compound; system; theory; remark; result
the reaction MoCl4* → MoCl3* + Cl* on Mo(321) precovered with 7.2 CH3 per nm²; 1.11 nm² cell; RPBE//rev-vdW-DF2; "the layer rearranges into a higher form than its reference, and a lower one may exist; an adsorbed state may be short-lived; the saddle has no imaginary mode on a rigid slab; the search may have missed a lower arrangement of the layer"; forward barrier Ea,fwd, referenced to the adsorbed reactant 0.38 eV
the reaction SiHI2* → SiHI* + I* on Sc/Si-terminated ScSi(010) (axes c < a < b); -; rev-vdW-DF2; "this method missed its lab check; the saddle has no imaginary mode on a rigid slab; a reactant or product has no intact minimum; further bonds break past the saddle"; forward barrier Ea,fwd, referenced to the adsorbed reactant 0.01 eV
Co(CO)₃(NO)* dissociation to Co(CO)₃* and NO* on the Si-terminated CoSi₂(111) surface at a precoverage of 8.1 H nm⁻²; 1.12 nm² cell; r2SCAN+rVV10//rev-vdW-DF2; "the same calculation in rev-vdW-DF2 missed its lab check on clean surfaces' barriers; the layer rearranges into a lower form than its reference; counts from the reactant's rearranged layer; the top may be too high, as its layer is in a higher form than the reactant's; DFT didn't follow the whole path"; forward barrier Ea,fwd, referenced to the adsorbed reactant 0.17 eV
reaction Si2H6* → 2 SiH3* on Ni-terminated δ-Ni2Si(100) (axes b < a < c) precovered with 5.7 CO per nm²; 1.05 nm² cell; r2SCAN+rVV10//rev-vdW-DF2; "the same calculation in rev-vdW-DF2 missed its lab check on clean surfaces' barriers; an adsorbate has partly split; it may split as it lands; the layer rearranges into a higher form than its reference, and a lower one may exist"; forward barrier Ea,fwd, referenced to the adsorbed reactant 0.28 eV
CCHCC(O)CH₂CH₂CC* → CCCH₂CH₂CO* + CCHC* on Ir(100); -; rev-vdW-DF2; this method missed its lab check; forward barrier Ea,fwd, referenced to the adsorbed reactant 1.04 eV
reaction Ti(CH3)2Cp2* → Ti(CH3)Cp2* + CH3* on N/Ti-terminated TiN(100); -; rev-vdW-DF2; "this method missed its lab check; the barrier may be too low, as DFT didn't follow the whole path"; "forward barrier Ea,fwd, referenced to the adsorbed reactant 0.47 eV; apparent activation barrier, referenced to the gas-phase reactant -0.41 eV"
elementary step SiCl₂I* → SiClI* + Cl* over the silicon-terminated (021) facet of C49-phase TiSi₂ (axis convention a < c < b); -; r2SCAN+rVV10//rev-vdW-DF2; "the same calculation in rev-vdW-DF2 missed its lab check; the surface itself rearranges; a bond is so stretched that an adsorbate may be little more than its pieces; further bonds break past the saddle"; forward barrier Ea,fwd, referenced to the adsorbed reactant 0.05 eV
reaction SiCl* → Cl* + Si* on Si-terminated tetragonal WSi2(112) precovered with 14.5 Si per nm²; 1.24 nm² cell; optB88-vdW//rev-vdW-DF2; "the same calculation in rev-vdW-DF2 missed its lab check on clean surfaces' barriers; the surface itself rearranges; the layer rearranges into a lower form than its reference; the search may have missed a lower arrangement of the layer"; forward barrier Ea,fwd, referenced to the adsorbed reactant 0.96 eV
CNH₂* → CNH* + H* on Al/Cu-terminated θ-CuAl₂(101); -; optB88-vdW//rev-vdW-DF2; the same calculation in rev-vdW-DF2 missed its lab check; forward barrier Ea,fwd, referenced to the adsorbed reactant 1.00 eV
the reaction Rh(acac)(CO)* → Rh(CO)* + acac* on Rh(100); acac: acetylacetonate; r2SCAN+rVV10//rev-vdW-DF2; the same calculation in rev-vdW-DF2 missed its lab check; forward barrier Ea,fwd, referenced to the adsorbed reactant 0.75 eV
dissociation of adsorbed CH₃NH into adsorbed CH₃ and NH on the Al-terminated (110) surface of D0₂₃ ZrAl₃; -; optB88-vdW//rev-vdW-DF2; the same calculation in rev-vdW-DF2 missed its lab check; forward barrier Ea,fwd, referenced to the adsorbed reactant 2.05 eV
reaction Hf(CpH)Cl2* → HfCl2* + CpH* on Hf/N-terminated HfN(100); -; r2SCAN+rVV10//rev-vdW-DF2; "the same calculation in rev-vdW-DF2 missed its lab check; only an estimate, as no saddle converged"; forward barrier Ea,fwd, referenced to the adsorbed reactant 0.94 eV
the reaction SiH3Cl* → SiH3* + Cl* on Co/Si-terminated CoSi(100) precovered with 13.7 Si per nm²; 1.17 nm² cell; RPBE//rev-vdW-DF2; the reactant is unbound in this method, so this means little; forward barrier Ea,fwd, referenced to the adsorbed reactant 0.77 eV
HI(ads) → H(ads) + I(ads) over Ru(0001) at 2.0 nm⁻² CH₂CHCHCH₂ precoverage; 1.02 nm² cell; RPBE//rev-vdW-DF2; -; "forward barrier Ea,fwd, referenced to the adsorbed reactant 0.30 eV; activation energy of the reverse reaction from the separately adsorbed products 2.64 eV"
the reaction SiH2F2* → SiH2F* + F* on Ni/Si-terminated NiSi(010) (axes b < a < c); -; rev-vdW-DF2; this method missed its lab check; "forward barrier Ea,fwd, referenced to the adsorbed reactant 0.75 eV; apparent activation barrier, referenced to the gas-phase reactant -0.07 eV"
reaction Cu(hfac)2* → Cu(CF3C(O)CC(CF3)O)(hfac)* + H* on Al/Cu-terminated η2-CuAl(001) (axes b < c < a); hfac: hexafluoroacetylacetonate; r2SCAN+rVV10//rev-vdW-DF2; "the same calculation in rev-vdW-DF2 missed its lab check; it probably has a faster way to split; only an estimate, as no saddle converged; further bonds break past the saddle"; "forward barrier Ea,fwd, referenced to the adsorbed reactant 1.22 eV; apparent activation barrier, referenced to the gas-phase reactant -4.23 eV"
H-transfer step from adsorbed N₂H₄ to the Pt(111) surface, N₂H₄* → NH₂NH* + H*; -; optB88-vdW//rev-vdW-DF2; the same calculation in rev-vdW-DF2 missed its lab check; "forward barrier Ea,fwd, referenced to the adsorbed reactant 0.86 eV; apparent activation barrier, referenced to the gas-phase reactant -0.66 eV"
reaction Ru(acac)3* → Ru(CH3C(O)CC(CH3)O)(acac)2* + H* on Al-terminated RuAl(100) precovered with 2.5 CH3 per nm²; 1.61 nm² cell, acac: acetylacetonate; rev-vdW-DF2; this method missed its lab check on clean surfaces' barriers; "forward barrier Ea,fwd, referenced to the adsorbed reactant 2.14 eV; change in apparent activation energy relative to the clean surface, both measured from the gas phase -0.03 eV"
reaction Al(iPr-amd)(CH3)* → Al(iPr-amd)* + CH3* on Co(0001); iPr-amd: N,N'-diisopropylacetamidinate; RPBE//rev-vdW-DF2; -; forward barrier Ea,fwd, referenced to the adsorbed reactant 1.97 eV
the reaction TiI* → Ti* + I* on Al-terminated Al3Ti(110) precovered with 10.7 C per nm²; 1.4 nm² cell; r2SCAN+rVV10//rev-vdW-DF2; "the same calculation in rev-vdW-DF2 missed its lab check on clean surfaces' barriers; the surface itself rearranges; the layer has a lower arrangement that the search missed; may include a further rebuilding of the surface"; forward barrier Ea,fwd, referenced to the adsorbed reactant 0.26 eV
AlH(a) → Al(a) + H(a) dissociation step on the Ni(111) facet; -; optB88-vdW//rev-vdW-DF2; "the same calculation in rev-vdW-DF2 missed its lab check; the saddle is mainly another motion than the bond's breaking"; forward barrier Ea,fwd, referenced to the adsorbed reactant 0.74 eV
SiH₂I₂* → SiH₂I* + I* on Cl-precovered, Si-terminated NiSi₂(111) (8.7 Cl/nm²); 1.15 nm² cell; optB88-vdW//rev-vdW-DF2; "the same calculation in rev-vdW-DF2 missed its lab check on clean surfaces' barriers; the surface itself rearranges; the barrier may be too high, as the path starts above the reactants' lowest state; the layer rearranges into a higher form than its reference, and a lower one may exist"; forward barrier Ea,fwd, referenced to the adsorbed reactant 2.51 eV
the reaction MoF5* → MoF4* + F* on Si-terminated Mo3Si(110) precovered with 14.8 F per nm²; 1.35 nm² cell; RPBE//rev-vdW-DF2; "the surface itself rearranges; an adsorbed state may be short-lived; the layer has a lower arrangement that the search missed; the layer rearranges into a higher form than its reference, and a lower one may exist; may include a further rebuilding of the surface; only an estimate, as no saddle converged; the reactant is unbound in this method, so this means little"; forward barrier Ea,fwd, referenced to the adsorbed reactant 2.53 eV
reaction NiCp(NO)* → Ni(NO)* + (Cp)* on Al/Ni-terminated NiAl(110) precovered with 3.0 (Cp) per nm²; 1.64 nm² cell; RPBE//rev-vdW-DF2; "a lower path may have been missed; only an estimate, as no saddle converged; the reactant is unbound in this method, so this means little"; forward barrier Ea,fwd, referenced to the adsorbed reactant 1.90 eV
reaction Al(CH3CH(CH2)CH3)(dmap)* → Al(CH3CH(CH2)CH3)* + dmap* on Al-terminated Ni2Al3(10-11); dmap: 1-dimethylamino-2-propoxide; optB88-vdW//rev-vdW-DF2; "the same calculation in rev-vdW-DF2 missed its lab check; DFT didn't follow the whole path"; forward barrier Ea,fwd, referenced to the adsorbed reactant 0.89 eV
the reaction SiI2N(CH3)2* → SiIN(CH3)2* + I* on Si-terminated Mo5Si3(110); -; r2SCAN+rVV10//rev-vdW-DF2; the same calculation in rev-vdW-DF2 missed its lab check; forward barrier Ea,fwd, referenced to the adsorbed reactant 0.12 eV